Simulation summary

SiI4 on α-cristobalite SiO2(101) with 2.4 trimethylsiloxy and 2.4 OH groups per nm², coverage 0.61 × 10¹⁴ cm⁻², molecular state; RPBE-D3//r²SCAN+rVV10 (remark: not checked against measurements; distant slab atoms move, so it may depend on the cell's size; one of several forms of this termination); binding energy to the surface (negative if bound) -0.50 eV
low-density a-InGaZnO4 (ρ = 4.75 g/cm³), O atom (bonded to 2 Ga; to 1 In and 2 Ga without the defect; 2.48 Å from the defect) at an O vacancy (charge +2; the missing O was bonded to 1 In and 1 Ga; nearest metals In at 2.4 Å, Ga at 2.5 Å, In at 3.0 Å, Ga at 3.3 Å and Zn at 3.3 Å); LAK on r²SCAN geometries (remark: such values missed their lab check; a learned potential made the glass; includes a lasting rearrangement of the glass); ¹⁷O quadrupolar coupling constant C_Q -5.37 MHz